Calculated properties

[rev-vdW-DF2] α-cristobalite SiO2(101) slab bearing 4.9 single silanols (≡Si-OH) per square nanometer of surface, band of the O-H stretch of OH bonded to Hf and Si (one mode per cell) at the reacting site before the step Hf-O-H* + InMe3 → Hf-O-InMe2* + CH4 (earlier: HfCl4 binds at O-H and loses Cl as HCl, then H2O replaces the grafted group's Cl with OH, releasing HCl (three times)), cell area 1.6 nm² (remark: such values missed their lab check in r2SCAN+rVV10): harmonic frequency ω = 3574 cm-1